Simulation summary

formula & space group & case & method & remark & result \\
\hline
bare (110) face of tungsten & - & reaction [C5H7O2]* + Mo(NtBu)2(NMe2)2 → NMe2* + [C5H7O2]Mo(NtBu)2(NMe2)* (Mo(NtBu)2(NMe2)2 = bis(tert-butylimido)bis(dimethylamido)molybdenum) at a full inhibitor layer of acetylacetone (enol) (bound by Hacac → C5H7O2* + ½ H2; 2.7 per nm²), less one molecule per cell,, 1.48 nm² supercell & r²SCAN+rVV10 & not checked against measurements & reaction energy (from the separated reactants to the adsorbed products) -0.66 eV \\
O diffusion toward the bulk at the Al(111) surface & - & starting at the energetically preferred surface site and ending at the preferred site in the first 2.15 Å below the surface, 2.0 O atoms/nm² & rev-vdW-DF2 + harmonic transition-state theory & - & log10 of the rate constant in s⁻¹ (200 °C) -4.4; log10 of the rate constant in s⁻¹ (300 °C) -1.3; log10 of the rate constant in s⁻¹ (400 °C) 0.8 \\
single lithium adatom on suspended monolayer PtSe2 (1T polytype) without defects & - & - & HSE06+rVV10 on r²SCAN+rVV10 geometries & not checked against measurements & barrier to pass through the sheet from where it lands 1.81 eV \\
polar orthorhombic (Pca21) HfO2 with Al on 6.25% of the cation sites, Sc on 6.25% of the cation sites and compensating vacancies on 3.12% of the O sites & - & stress-free, one quasi-random Hf28Al2Sc2O62 cell & DFT (LDA) & not checked against measurements; the polar phase is strongly distorted & mean optical permittivity 5.01 \\
methylated a-SiO2 representing SiOCH, with surface densities of 2.8 nm⁻² for Si-CH3 and 1.4 nm⁻² for OH & - & reaction O-H* + Si2H6 → O-SiH3* + SiH4, 1.45 nm² surface unit cell, gas-phase pressure of 10 Pa & transition-state theory on ωB97M-V//r²SCAN+rVV10 & r2SCAN+rVV10 missed its lab check on sticking probabilities; one patch of a glass that a learned potential made; the slab may have a lower form; with estimated vibrations & log10 of the rate constant of the reaction from the adsorbed state in s⁻¹ (250 °C) -6.2 \\
VAl3 & I4/mmm & (112) surface, axes: 3.8 × 3.8 × 8.3 Å & rev-vdW-DF2 & not checked against measurements & work function 4.51 eV \\
loss of one H atom from adsorbed CH3CNHCH to the Rh(111) surface, leaving CH3CNHC* and H* & - & - & rev-vdW-DF2 & this method missed its lab check & activation barrier from the adsorbed reactant 0.76 eV \\
a-HfO2 (6.7 OH/nm²) & - & tetrakis(dimethylamido)hafnium adsorbed on a full inhibitor layer of (diethylamino)trimethylsilane (bound by SiMe3(NEt2) + H* → SiC3H9* + C4H11N; 2.5 per nm²), less one molecule per cell,, 1.19 nm² surface unit cell, gas-phase pressure of 10 Pa & transition-state theory on r²SCAN+rVV10 & not checked against measurements; one patch of a glass that a learned potential made; with estimated vibrations & log10 of the equilibrium fractional coverage by the intact molecule, ignoring reactions (250 °C) -6.1 \\
the aqueous cleavage of the Si-O bond of Si(CH3)3-OSiH3 (a cluster model of a low-k organosilicate) by water (helped by ethylenediamine) & - & 3 further explicit waters, etchant at 1 mol/L, associative path & PBE0-D3(BJ)/SMD//B3LYP-D4 & this method missed its lab check; the change with temperature is unreliable & log10 of the Eyring rate per bond in s⁻¹ (80 °C, 1 mol/L of etchant) -2.1 \\
gas-phase ion-pair formation e⁻ + GeMe2Br2 → GeMeBr2⁻ + CH3⁺ + e⁻ & - & - & CCSD(T)//ωB97X-D3(BJ) & not checked against measurements & thermochemical threshold energy at 0 K 10.14 eV \\
Hf(NMe2)4 adsorbed on bare β-Si3N4(0001) & - & adsorbed without dissociation, 0.67/nm² & rev-vdW-DF2//r²SCAN+rVV10 & not checked against measurements; partly dissociated, with a bond stretched by over 18%; the surface is metastable, as it has a lower form & adsorption energy (negative if bound) -7.84 eV \\
clean MgO(100) & - & F atom (bonded to 5 Mg of the surface) of reacted CF2 (split into CO (with O from the slab, on Mg) and 2 × F (on Mg)), adsorbed at a surface density of 0.71 × 10¹⁴ per cm² & PBEsol ΔSCF on r²SCAN+rVV10 geometries & not checked against measurements; other products may be lower & core-level F 1s binding-energy shift (relative to F bonded to C in gaseous CF2) -5.35 eV \\
amorphous InGaZnO4 & - & Zn atom (bonded to 5 O; 3.94 Å from the defect) at interstitial H (charge -1; as a hydroxyl; nearest metals Ga at 2.5 Å, Zn at 2.7 Å, In at 3.0 Å, In at 3.2 Å and Zn at 3.6 Å) & LAK on r²SCAN geometries & such values missed their lab check; a learned potential made the glass; metals trap two of the electrons, and in HSE06 such forms are almost never as stable as charge +1; includes a lasting rearrangement of the glass & quadrupole coupling C_Q of ⁶⁷Zn 23.0 MHz \\
bare (110) face of molybdenum & - & benzotriazole adsorbed, 1.12 nm² surface unit cell, gas-phase pressure of 10 Pa & transition-state theory on optB88-vdW//r²SCAN+rVV10 & not checked against measurements & log10 of the equilibrium fractional coverage by the intact molecule, ignoring reactions (250 °C) 0.0 \\
isolated slab with 6 metal-atom layers built from bulk antipolar Pbca Hf0.5Zr0.5O2 in the (001) orientation & - & (hkl) in the 10.0 × 5.2 × 5.1 Å cell setting, Hf/Zr ordered in alternate planes, in-plane εxx = εyy = -3%, no adsorbates & r²SCAN+rVV10 & not checked against measurements & in-plane stress along the cell's 5.08 Å edge (of the equally strained bulk crystal, positive if tensile) -17.63 GPa; in-plane stress perpendicular to the cell's 5.08 Å edge (of the equally strained bulk crystal, positive if tensile) -14.24 GPa; in-plane shear stress magnitude along the cell's 5.08 Å edge (of the equally strained bulk crystal) 0.00 GPa; surface stress along the cell's 5.08 Å edge (positive if tensile) 3.69 N/m; surface stress perpendicular to the cell's 5.08 Å edge (positive if tensile) 3.49 N/m; magnitude of the shear surface stress along the cell's 5.08 Å edge 0.01 N/m \\
the gas-phase dissociative electron attachment e⁻ + SiBrI → SiI + Br⁻ & - & - & CCSD(T)//ωB97X-D3(BJ) & not checked against measurements & thermochemical threshold energy at 0 K 0.27 eV \\
clean RuAl(110) & - & C atom (bonded to 3 H and Si) of intact adsorbed SiMeCl3, adsorbed at a surface density of 1.00 × 10¹⁴ per cm² & RPBE ΔSCF on r²SCAN+rVV10 geometries & its lab check passed, but had no case like this; at best metastable, as a reacted form is lower & core-level C 1s binding energy (from the Fermi level, calibrated to one measured line) 285.01 eV \\
bilayer of a-Al2O3 on top of a-InGa3Zn2O8 & - & Ga vacancy with added 2 H (charge -1; 2.4 Å into the amorphous InGa3Zn2O8 from the interface; nearest its centre are H at 1.2 Å, H at 1.3 Å and O at 1.6 Å) in a stack & PBEsol on HSE06 geometries & atoms' shifts narrowly missed their lab check; one small model of the interface; includes a wider rearrangement of the stack & initial-state Zn 2p binding-energy shift caused by the defect (one atom 3.5 Å from the defect's centre) -0.03 eV; initial-state Ga 2p binding-energy shift caused by the defect (one atom 3.6 Å from the defect's centre) -0.37 eV; initial-state O 1s binding-energy shift caused by the defect (one atom 3.6 Å from the defect's centre) -0.35 eV; initial-state O 1s binding-energy shift caused by the defect (one atom 3.9 Å from the defect's centre, the lower in value of 2 sorts there) -0.21 eV; initial-state O 1s binding-energy shift caused by the defect (one atom 3.9 Å from the defect's centre, the higher in value of 2 sorts there) -0.14 eV; initial-state O 1s binding-energy shift caused by the defect (one atom 4.0 Å from the defect's centre) -0.11 eV \\
isolated system of one neutral strontium atom and one neutral rhodium atom & - & lowest state found, impact parameter b = 0, vs. Ecm & scalar-relativistic Hartree-Fock & not checked against measurements & distance of closest approach (at 3000 eV) 0.4724 Å \\
amorphous SiOCN network in which 11% of the atoms are hydrogen (simulation cell Si40O40N18C10H14) & - & one N2 molecule & PBE0-D3(BJ) on r²SCAN+rVV10 geometries & not checked against measurements; the glass is a bond-switching model; for the intact gas, which may also react with the glass & solution energy at the lowest site (from the free gas, negative if bound, median over 5 cells) -0.32 eV \\
the gas-phase dissociative electron attachment e⁻ + Co(acac)2 → Co(acac) + acac⁻ & - & acac: acetylacetonato & B2GP-PLYP-D3(BJ)//ωB97X-D3(BJ) & not checked against measurements; spin-contaminated; an electronic state is unsure & thermochemical threshold energy at 0 K 2.33 eV \\
atomic F adsorbed on hydroxylated rutile SnO2(110), with 4.7 terminal OH and 4.7 bridging OH per nm² & - & coverage 0.78 per nm², reacted: HF (with H from the surface, unbound) & rev-vdW-DF2//r²SCAN+rVV10 & not checked against measurements; depends on the slab's thickness; other products may be lower & reactive adsorption energy from the gas (negative if exothermic) -1.36 eV \\
nitrogen substituting for oxygen in amorphous gallium zinc oxide with Ga:Zn = 1:5 & - & O site originally coordinated by Ga (1.82 Å) and three Zn (1.94, 2.07 and 2.11 Å) & DFT-HSE06 & a learned potential made the glass; not checked against measurements, and a related check on crystals missed; one site in one model; includes a lasting rearrangement of the glass & transition level above valence band (+1/-1) 1.65 eV \\
an extra Sn atom in fluorosilicate glass (SiOF) with 7% F & - & charge +1, mean over cells & DFT-r2SCAN & not checked against measurements; the glass is a bond-switching model; a lower path may be missing & barrier to migrate 10 Å from its lowest site 1.04 eV \\
interstitial O in amorphous In-Ga oxide (In:Ga = 1:5) & - & at a site where it rests at charge 0 as a peroxide ion, with O bonded to Ga at 1.93 Å, Ga at 2.01 Å, and O bonded to Ga at 1.94 Å, Ga at 2.18 Å, Fermi level at the conduction band minimum, against ½O2 & DD-PBE0 & a learned potential made the glass; not checked against measurements, and a related check on crystals missed; a single hole may be bound too weakly; one site in one model & formation energy (charge -1) -0.42 eV \\
gas-phase dissociative ionization e⁻ + Bi(OMe) → Bi⁺ + OCH3 + 2 e⁻ & - & - & r²SCAN-D4//ωB97X-D3(BJ) & not checked against measurements; an atom's spin-orbit lowering may be too small & thermochemical threshold energy at 0 K 9.57 eV \\
amorphous In-Ga-Zn oxide (In:Ga:Zn = 1:3:6) & - & Ga atom (neighbours O at 1.87, 1.94 and 1.94 Å; H at 1.59 Å; nearest metal Zn at 2.81 Å; 1.59 Å from the defect) at interstitial H (charge -1; as H on metal; nearest metals Ga at 1.6 Å, Ga at 2.3 Å, Zn at 2.6 Å, Zn at 3.1 Å and Zn at 3.3 Å) & r²SCAN ΔSCF & not checked against measurements; a learned potential made the glass; usually not the lowest form at this charge; without the cell's charged background, about 0.2 eV higher per unit of positive charge & core-level Ga 2p binding-energy shift (relative to its element's mean in the defect-free film) -0.22 eV \\
bare TiN(100) & - & ordered monolayer of the thiol C4H10S (R-SH → RS* + ½ H2, R = butyl), 4.48 molecules per nm², 2 per cell & optB88-vdW on rev-vdW-DF2 geometries & not checked against measurements; noisy by about 0.05 eV & work function of the uncoated surface 3.19 eV \\
OH-covered Cu2O(100) (5.6 bridging OH per nm²), a model for native Cu oxide & - & HfCl4 adsorbed, 1.43 nm² supercell & transition-state theory on rev-vdW-DF2//r²SCAN+rVV10 & not checked against measurements & Arrhenius activation energy of molecular desorption (250 °C) 1.24 eV; log10 of the rate constant of molecular desorption in s⁻¹ (150 °C) 2.3; log10 of the rate constant of molecular desorption in s⁻¹ (250 °C) 5.2; log10 of the rate constant of molecular desorption in s⁻¹ (350 °C) 7.1; log10 of the rate constant of molecular desorption in s⁻¹ (450 °C) 8.5 \\
amorphous In-Ga-Zn oxide (In:Ga:Zn = 1:3:2) & - & O atom (bonded to 2 Ga and 2 Zn; 2.93 Å from the defect) at an O vacancy holding one H (charge +1; as H on metal; the missing O was bonded to 1 In, 1 Ga and 2 Zn; nearest metals Ga at 1.7 Å, Zn at 2.1 Å, Zn at 2.3 Å, In at 2.8 Å and Ga at 3.5 Å) & LAK on r²SCAN geometries & such values missed their lab check; a learned potential made the glass & quadrupole coupling C_Q of ¹⁷O 2.67 MHz \\
wurtzite GaN with 16.7% In on the cation sublattice & - & (0001)-oriented film at -3% biaxial strain, single Ga40In8N48 special quasirandom structure, monodomain & r²SCAN+rVV10 & - & clamped-ion piezoelectric constant e33 -0.95 C/m²; internal-strain part of the piezoelectric constant e33 1.51 C/m²; clamped-ion elastic constant C33 489 GPa \\
SiH3CH3/NiSi(010) (Ni/Si-terminated, axis convention b < a < c) & - & - & r²SCAN+rVV10//rev-vdW-DF2 & the same calculation in rev-vdW-DF2 missed its lab check & adsorption energy (negative if bound) -1.07 eV; formation energy (against CH4(g), SiH4(g) and H2(g)) -0.81 eV \\